Ta2MoWC2 (space group P3m1) was studied in HSE06 hybrid DFT, where its calculated band gap equals 0.00 eV.
HgGa2SnAs4 (space group #121) was studied in DFT-LDA, where its calculated band gap equals 0.00 eV.
h-BN (+4.5% shear strain between [11-20] and [1-100]) was studied in HSE06 hybrid DFT, where its calculated band gap equals 5.33 eV. Measurements on unstrained BN (hexagonal, P63/mmc) find a band gap of 5.8 eV (direct).
Within DFT-LDA, Li3N (space group Pm-3m) (-1.5% uniaxial strain along [001]) is found to have a calculated band gap of 0.97 eV. Measurements on unstrained Li3N (P6/mmm) find a band gap of 2.2 eV (300 K).
Ti2CoH2 (space group #139) was studied in r2SCAN meta-GGA, where its calculated band gap equals 0.00 eV.
Ti2ZnGe (space group #139) was studied in HSE12, where its calculated band gap equals 0.00 eV.
Within HSE12, GaBNAs (space group #26) (on the lattice of GaBNP) is found to have a calculated band gap of 1.12 eV.
LuScAs2O8 (space group #82) was studied in mBEEF, where its calculated band gap equals 4.30 eV.
Within DFT-LDA, TiAlB4 (space group #191) (1 + 1 superlattice) is found to have a calculated band gap of 0.00 eV.
Sr2CaIn2As4 (space group C2/m) was studied in DFT (PBEsol) (remark: doubtful: the gap is so narrow that the bands may be crossed or inverted), where its calculated band gap equals 0.09 eV.
Within DFT (PBEsol), Zr2PdN (space group #166) (on the lattice of Ti2PdN) is found to have a calculated band gap of 0.00 eV.
Within DFT (PBEsol), GaB4AsP3Sb (space group P1) is found to have a calculated band gap of 0.88 eV.
Hf6NiGe2 (space group #189) (-1% uniaxial strain along [0001]) was studied in DFT (PBEsol), where its calculated band gap equals 0.00 eV.
Al2Ga2SbAs3 (space group #25) (+1.5% biaxial strain in the (001) plane) was studied in DFT (PBEsol), where its calculated band gap equals 0.48 eV.
Within DD-RSH-CAM, Mg3BN3 (space group P4/mmm) (started as P4/mmm) is found to have a calculated band gap of 1.87 eV.
Within DFT (PBEsol), Hg2Zn3S2Te3 (space group #160) (-0.5% biaxial strain in the (10-10) plane) is found to have a calculated band gap of 0.00 eV.
TiPt2S2Se4 (space group #12) (on the lattice of HfPt2S2Se4) was studied in HSE06+D3(BJ), where its calculated band gap equals 0.73 eV.
Within r2SCAN meta-GGA, Rb5NaSOTe (space group #99) is found to have a calculated band gap of 1.36 eV.
marcasite-type RuTe2 (space group #58) was studied in HSE03, where its calculated band gap equals 0.97 eV. In experiments on RuTe2 (phase not stated), the band gap is 0.25 eV.
BaSrCa2Ge2 (space group #31) was studied in DFT (PBEsol), where its calculated band gap equals 0.23 eV.
V3B4 (space group #71) (+2% uniaxial strain along [100], other dimensions held) was studied in HISS, where its calculated band gap equals 0.00 eV.
Within HSE06 hybrid DFT, CoPtCu10 (space group #12) is found to have a calculated band gap of 0.00 eV.
H2InF5 (space group #1) was studied in HSE06+D3(BJ), where its calculated band gap equals 6.96 eV.
CuGe2Sb3 (space group #8) was studied in r2SCAN+SOC, where its calculated band gap equals 0.00 eV.